First-principles data

[r²SCAN+rVV10] a-Si0.56Ca0.44OxNy (N/(N+O) = 0.18) (remark: a learned potential made the glass): optical dielectric constant = 2.92, zero-frequency dielectric constant = 9.45
[r²SCAN+rVV10] a-Zr0.87Ti0.13O2 (remark: a learned potential made the glass): optical dielectric constant = 4.95, zero-frequency dielectric constant = 26.4